Calculated properties

the gas-phase electron-impact dissociative ionization SiH2Cl + e⁻ → H⁺ + SiHCl + 2e⁻ was studied in CCSD(T)//ωB97X-D3(BJ) (remark: not checked against measurements), where its minimum energy thermochemically required for the reaction at 0 K equals 16.09 eV.

the gas-phase DEA pathway from HC3N to the fragment anion CH⁻ and its neutral counterpart NCC (parent molecule: cyanoacetylene) was studied in ωB97M-V//ωB97X-D3(BJ) (remark: not checked against measurements), where its minimum energy thermochemically required for the reaction at 0 K equals 7.90 eV.